* the reaction cyclo[C(CHCH)CHCHCHCH]* + O* → cyclo[C(CHC)CHCHCHCH]* + OH* on Rh(111): optB88-vdW//rev-vdW-DF2 (remark: not checked against measurements) reaction energy (each species adsorbed separately) 0.31 eV
* gaseous MoCl(CO)2⁻, anion of: dicarbonylchloromolybdenum: ωB97M-V//ωB97X-D3(BJ) ground-state spin multiplicity 3
* gaseous SiMe2Cl2, name: dichlorodimethylsilane: B2GP-PLYP-D3(BJ)//ωB97X-D3(BJ) (remark: not checked against measurements; the ion is at best metastable) anion vertical detachment energy 2.12 eV
* WCl6 on hydroxylated monoclinic HfO2(-111) with 2.3 terminal and 2.3 bridging OH per nm², coverage 0.76 per nm², reacted: split into WCl5 (on Hf and O) and Cl (on Hf), 1 W-Cl bond opened: HSE06-D3//r²SCAN+rVV10 (remark: not checked against measurements; other products may be lower) reactive adsorption energy from the gas (negative if exothermic) -3.67 eV
* Si (silicon) (Fd-3m), (100) cleavage with In replacing Si atoms at the fracture plane, Γ_In = 1.69 nm⁻² (1 per 4 primitive 2D cells), cell charge q = 0, cut between atomic planes spaced by 1.36 Å, post-cleavage state with In on the geometry-optimized surface: r2SCAN meta-GGA Bader charge of In 0.43 e, shortest In-Si distance 2.597 Å, height of In above the outermost host atom -0.37 Å, magnetic moment of In 0.01 μB
* bare TiN (100) substrate, N atom (in C2H6N; bonded to 2 C, and to Ti of the surface) of the adsorbed product of the step SiMe3(NMe2) → SiMe3* + NMe2*, adsorption density 0.86 nm⁻²: r²SCAN on r²SCAN+rVV10 geometries (remark: the product may have lower forms) Bader charge of N (ground state) -1.23 e
* gaseous AlMe2(GeH3), name: (germyl)dimethylaluminium: binary-encounter-Bethe (BEB) theory on Hartree-Fock orbitals with an ωB97M-V threshold (remark: not checked against measurements) total electron-impact ionization cross section at 10 eV 0.204 Å², total electron-impact ionization cross section at 12 eV 0.800 Å², total electron-impact ionization cross section at 15 eV 2.55 Å², total electron-impact ionization cross section at 20 eV 6.17 Å², total electron-impact ionization cross section at 30 eV 10.7 Å², total electron-impact ionization cross section at 50 eV 13.7 Å²
* Sr-doped tetragonal ZrO2 (P42/nmc, 6.25% cation substitution, 3.12% of O sites vacant for charge compensation) with dopants sequentially filling adjacent cation planes perpendicular to the b axis of the polar phase, fully relaxed Zr30Sr2O62 supercell: HSE06 hybrid DFT (remark: not checked against measurements) shortest edge of the pseudocubic cell 5.125 Å, middle edge of the pseudocubic cell 5.134 Å, longest edge of the pseudocubic cell 5.147 Å
* the reaction OH* → H* + O* on Co/Si-terminated CoSi(100): rev-vdW-DF2 (remark: not checked against measurements) reaction energy (each species adsorbed separately) 0.19 eV
* dissociation of CoH(CO)2⁻ into Co(CO)2⁻ and H in the gas phase: ωB97M-V//ωB97X-D3(BJ) (remark: not checked against measurements; the double hybrid and the other functionals disagree; a ground state's spin is unsure; spin-contaminated) dissociation energy at 0 K 2.72 eV
* fluorinated α-Al2O3(0001), θ(F) = 15.3 nm⁻², reaction Al* + 3 F* + Hdmae(g) → Al vacancy + AlF2(dmae)(g) + HF(g) (dmae = 2-dimethylaminoethoxide) at a top Al atom (originally bonded to 3 O and 3 F), periodic surface cell, 1.37 nm² in area: RPBE//r²SCAN+rVV10 (remark: r2SCAN+rVV10 missed its lab check on which materials etch) overall reaction energy per atom removed 1.93 eV
* hydroxylated m-ZrO2(-111) slab with 4.5 bridge-bonded OH per nm² of surface, C atom (in C2H3O2; bonded to 2 O and C) of reacted acetic acid (split into C2H3O2 (on Zr) and H (on O)), adsorption density 0.75 nm⁻²: HSE06 ΔSCF on r²SCAN+rVV10 geometries (remark: not checked against measurements; other products may be lower; less sure, as electrons probably drifted into a level that the hole pulls down) core-level C 1s binding-energy shift (relative to C bonded to 2 O and C in gaseous AcOH) -1.76 eV